Computed values

formula & case & functional & remark & O 1s core-level binding energy shift relative to the O average in the defect-free film [eV] \\
\hline
low-density a-InGaZnO$_{4}$ model with ρ = 5.53 g·cm⁻³ & O atom (neighbours Ga at 1.82 Å (which has 4 O), Zn at 1.95 Å (4 O), Ga at 1.96 Å (3 O); 3.04 Å from the defect) at an O vacancy (charge 0; the missing O was bonded to 1 In and 2 Ga; nearest metals Ga at 1.5 Å, In at 1.7 Å, Ga at 2.5 Å, Zn at 3.3 Å and In at 3.4 Å) & HSE06 ΔSCF on r2SCAN geometries & not checked against measurements; a learned potential made the glass & -0.19 \\